Computed values

Within rev-vdW-DF2//r²SCAN+rVV10, the reaction Hf* + 4 F* + 3 Hhfac(g) → Hf vacancy + HfF(hfac)3(g) + 3 HF(g) at a top Hf atom (originally bonded to 6 F) on amorphous HfF4 (1.39 nm² cell) (remark: r2SCAN+rVV10 missed its lab check on which materials etch; one site of one small amorphous model) is found to have an overall reaction energy, normalized per atom removed of 1.97 eV.
The reaction Zr* + 4 F* + 2 CH4(g) → ZrF2(CH3)2(g) + 2 HF(g) at the added Zr atom (originally bonded to 6 F) on β-ZrF4(100) with one added ZrF4 unit (1.54 nm² cell) was studied in RPBE//r²SCAN+rVV10 (remark: r2SCAN+rVV10 missed its lab check on which materials etch), where its overall reaction energy, normalized per atom removed equals 4.54 eV.
Within HSE06-D3(BJ)//r²SCAN+rVV10, the reaction Sc* + 3 F* + 2 Sn(acac)2(g) → Sc vacancy + ScF(acac)2(g) + 2 SnF(acac)(g) at a top Sc atom (originally bonded to 5 F) on ScF3(100) at its fivefold site (1.62 nm² cell) (remark: r2SCAN+rVV10 missed its lab check on which materials etch; the vacancy's form may be peculiar to r2SCAN+rVV10) is found to have an overall reaction energy, normalized per atom removed of 4.14 eV.
The reaction Zr* + 4 F* + NH3(g) → Zr vacancy + ZrF4(NH3)(g) at a top Zr atom (originally bonded to 6 F) on β-ZrF4(-111) (1.80 nm² cell) was studied in ωB97M-V//r²SCAN+rVV10 (remark: not checked against measurements), where its overall reaction energy, normalized per atom removed equals 1.69 eV.
The etch reaction LaF3(s) + 2 HI(g) → LaFI2(g) + 2 HF(g) of bulk solid phase of LaF3 (P-3c1) was studied in RPBE//r²SCAN+rVV10 (remark: only r2SCAN+rVV10 has a lab check's verdict), where its overall reaction energy, normalized per atom removed equals 2.61 eV.
The reaction Al* + 3 F* + 3 C2H6(g) → Al vacancy + Al(C2H5)3(g) + 3 HF(g) at a top Al atom (originally bonded to 5 F) on α-AlF3(01-12), five-coordinated site (cell area 1.92 nm²) was studied in r²SCAN+rVV10 (remark: this method missed its lab check on which materials etch), where its overall reaction energy, normalized per atom removed equals 11.96 eV.
Within RPBE//r²SCAN+rVV10, the reaction Zn* + 2 F* + Sn(acac)2(g) → Zn vacancy + ZnF(acac)(g) + SnF(acac)(g) at a top Zn atom (originally bonded to 5 F) on ZnF2 (110) (cell area 1.65 nm²) (remark: r2SCAN+rVV10 missed its lab check on which materials etch) is found to have an overall reaction energy, normalized per atom removed of 0.99 eV.
The reaction Ga* + 3 F* + 3 Hhfac(g) → Ga(hfac)3(g) + 3 HF(g) at the added Ga atom (originally bonded to 6 F) on GaF3(01-12) with one added GaF3 unit (2.01 nm² cell) was studied in r²SCAN+rVV10 (remark: this method missed its lab check on which materials etch), where its overall reaction energy, normalized per atom removed equals 1.40 eV.
Within HSE06-D3(BJ)//r²SCAN+rVV10, the reaction Al* + 3 F* + 3 SiCl4(g) → Al vacancy + AlCl3(g) + 3 SiFCl3(g) at a top Al atom (originally bonded to 3 F and 3 O) on (0001) surface of fluorinated α-Al2O3, 10.2 F atoms/nm² (reconstructed surface, 1.37 nm² cell) (remark: r2SCAN+rVV10 missed its lab check on which materials etch; the starting site has a lower form; the surface has many rebuilt forms, and lower ones may exist) is found to have an overall reaction energy, normalized per atom removed of 3.70 eV.
The reaction Hf* + 4 F* + 2 CH3OH(g) → Hf vacancy + HfF2(OCH3)2(g) + 2 HF(g) at a top Hf atom (originally bonded to already come out onto the surface, 6.3 Å from its site, and has 6 F) on F-covered monoclinic HfO2(-111), 18.3 F atoms/nm² (reconstructed surface, 1.31 nm² cell) was studied in RPBE//r²SCAN+rVV10 (remark: r2SCAN+rVV10 missed its lab check on which materials etch; the surface has many rebuilt forms, and lower ones may exist; the surface is metastable, as it has a lower form), where its overall reaction energy, normalized per atom removed equals 1.95 eV.
Within rev-vdW-DF2//r²SCAN+rVV10, the reaction Zn* + 2 F* + NMe3(g) → Zn vacancy + ZnF2(NMe3)(g) at a top Zn atom (originally bonded to 4 F and 1 O) on fluorinated wurtzite ZnO(10-10) with 11.9 F/nm² (cell area 1.34 nm²) (remark: not checked against measurements; the surface is metastable, as it has a lower form) is found to have an overall reaction energy, normalized per atom removed of 1.26 eV.
The reaction Ga* + 3 F* + 3 C2H6(g) → Ga vacancy + Ga(C2H5)3(g) + 3 HF(g) at a top Ga atom (originally bonded to 3 F and 2 O) on fluorinated β-Ga2O3(010) with 11.6 F/nm² (cell area 1.37 nm²) was studied in ωB97M-V//r²SCAN+rVV10 (remark: r2SCAN+rVV10 missed its lab check on which materials etch; the surface is metastable, as it has a lower form), where its overall reaction energy, normalized per atom removed equals 7.90 eV.